| compound | symmetry | case | method | result |
|---|---|---|---|---|
| GeSi9 | P-4 | - | r2SCAN | theoretical energy gap 0.76 eV |
| HgSc2SnS6 | I4_1/amd, No. 141 | (110) surface plane | r2SCAN+rVV10 | surface energy γ 0.55 J m⁻² |
| RbHf9N10 | P-3m1, No. 164 | - | r2SCAN | formation energy ΔEcp relative to the most competing phases 31 meV atom⁻¹ |
| HgCd7Te8 | F-43m, No. 216 | - | a search for surface states (r2SCAN+rVV10) | theoretical energy depth to which empty surface states extend into the bandgap 0.00 eV; theoretical extent of occupied surface states into the band gap 0.00 eV; theoretical portion of the bandgap spanned by surface states 0.00 eV |